With PET-OMat-S (machine-learned potential), we obtain for a neutral Sc vacancy (site 2 of 4) in Sc4InAl2N7 in Cm (pure-element reservoirs, 42-atom supercell) an energy of formation of 8.49 eV.
With HSE, we obtain for the (101) face of Mg3PtAu2 in P4/mmm (t_film = 9.1 Å) a WF of 3.78 eV.
With GGA-PBEsol, we obtain for a (10-10) film of Be3N2 (about 7 Å thick, with Mg for the outermost Be) an E_vac − E_VBM of 3.35 eV.
With optB88-vdW, we obtain for the (010) face of VGaO3 in Cmcm (t_film = 18.1 Å) (remark: not the ground state) a WF of 3.73 eV.